DFT results

formula & symmetry & case & functional & volume [Å³/atom] \\
\hline
tetragonal CuRu2 & I4/mmm & - & hybrid DFT (HSE06) & 13.0 \\
trigonal NbHfZrN3 & P3m1 & - & hybrid DFT (HSE06) & 11.3 \\
rhombohedral Si4GeSn3 & R3m & +2% biaxial strain parallel to (0001) & DFT (r2SCAN) & 26.4 \\
monoclinic Ta10TiZr & C2/m & - & SevenNet-l3i5 (machine-learned potential) & 18.5 \\
tetragonal AcKPH & P4/nmm & - & mBEEF & 23.1 \\
La2PtS & R-3m & - & DFT (PBEsol) & 26.0 \\
cubic NiMnTaTi & F-43m & -1% biaxial strain parallel to (001) & DFT (r2SCAN) & 13.6 \\
orthorhombic HfSiC2 & Pmn2_1 & - & DFT (PBEsol) & 11.2 \\